Formula & Symmetry & System & Functional & Mean separation of the defect's silicon atom from 4 neighbouring silicon atoms [Å] & Total spin moment m$_{spin}$ [μB] \\
\hline
4H-SiC & P63mc & Cl on C's site next to Si on C's site, 4H polytype, charge +2, Cs symmetry & DFT-r2SCAN & 2.140 & 1 \\